Simulation summary

r2SCAN on r2SCAN+rVV10 geometries predicts that a C atom (bonded to H, N and C; one of 2 alike) of intact adsorbed pyridine on bare monoclinic ZrO2(-111) (coverage 0.75 per nm²) has an atoms-in-molecules (AIM) charge on C in the ground state of 0.44 e, a Bader charge on C in the core-hole state, including the charge of the hole of -0.71 e, a Bader electron gain ΔN of the adsorbate in response to core ionization (overestimates the transferred charge) of 0.17 and a max–min spread in initial-state C 1s chemical shifts among like atoms of 0.08 eV.